Simulation summary

formula	symmetry	case	theory	ΔV/V [%]
Kr	P63/mmc	at 1 GPa	HSE06+D3	-23.62